compound & system & theory & remark & result \\
\hline
the reaction AlH(acac)* → Al(acac)* + H* on Al/Sc-terminated Al3Sc(111) & acac: acetylacetonate & rev-vdW-DF2 & - & Al-H bond length in the transition state (breaking bond) 1.85 Å; abs(ν_imag) at the TS, rigid slab 13 1/cm; net Bader charge of the adsorbate at the transition state -0.83 e; ZPE correction to the forward barrier -0.07 eV \\
the reaction AlH(N(CH3)3)* → Al(N(CH3)3)* + H* on Al-terminated Al3Ti(110) & - & rev-vdW-DF2 & the saddle has no imaginary mode on a rigid slab & Al-H bond length in the transition state (breaking bond) 3.40 Å; net Bader charge of the adsorbate at the transition state -0.83 e; ZPE correction to the forward barrier -0.02 eV \\
the reaction AlH2* → AlH* + H* on Al-terminated Al3Ta(110) & - & rev-vdW-DF2 & the saddle has no imaginary mode on a rigid slab & Al-H bond length in the transition state (breaking bond) 2.34 Å; net Bader charge of the adsorbate at the transition state -0.60 e; ZPE correction to the forward barrier -0.07 eV \\
dissociation of adsorbed AlH2(CH3) into AlH(CH3)* and H* on Al-terminated θ-CuAl2(001) & - & rev-vdW-DF2 & - & Al-H bond length in the transition state (breaking bond) 2.39 Å; abs(ν_imag) at the TS, rigid slab 113 1/cm; net Bader charge of the adsorbate at the transition state -1.00 e; ZPE correction to the forward barrier -0.05 eV \\
reaction AlH3(N(CH3)3)* → AlH2(N(CH3)3)* + H* on Al/Ni-terminated NiAl(110) precovered with 1.2 acac per nm² & 1.64 nm² cell, acac: acetylacetonate & rev-vdW-DF2 & - & Al-H bond length in the transition state (breaking bond) 2.43 Å; abs(ν_imag) at the TS, rigid slab 372 1/cm; net Bader charge of the adsorbate at the transition state 0.38 e; ZPE correction to the forward barrier -0.05 eV \\
the reaction AlH2(CH3CH(CH3)O)* → AlH(CH3CH(CH3)O)* + H* on Al-terminated γ-TiAl(110) & - & rev-vdW-DF2 & the saddle has no imaginary mode on a rigid slab & Al-H bond length in the transition state (breaking bond) 1.91 Å; net Bader charge of the adsorbate at the transition state -1.06 e; ZPE correction to the forward barrier -0.05 eV \\
the reaction AlH2(EtCp)* → AlH(EtCp)* + H* on Al/Co-terminated CoAl(110) & - & rev-vdW-DF2 & - & Al-H bond length in the transition state (breaking bond) 2.45 Å; abs(ν_imag) at the TS, rigid slab 379 1/cm; net Bader charge of the adsorbate at the transition state -0.68 e; ZPE correction to the forward barrier -0.04 eV \\